First-principles data

[r2SCAN+rVV10] UH12C8O6 (P-1), (011) surface, ending in H over C and 2 H: H surface-atom displacement along the outward normal, referenced to the slab center = 0.00 angstrom
[r2SCAN] olivine-type ZnTm2S4, (001) face, top layer Zn, then half a layer of S, S and 4 Tm (remark: 4f levels left out): E − E_VBM of occupied surface states = 0.19 eV, average surface stress (fxx + fyy)/2 (positive in tension) = -0.2 N/m
[r2SCAN] Sn2AuPtSr (P4/nmm, no. 129), (100) face, top layer Sn2AuPtSr, then Sn2AuPtSr: workfunction = 3.97 eV
[r2SCAN+rVV10 with HSE06 band edges] GaS (R-3m), P on S's site, in the growth that favours it most: defect formation energy E^f for a mid-gap Fermi level = 0.81 eV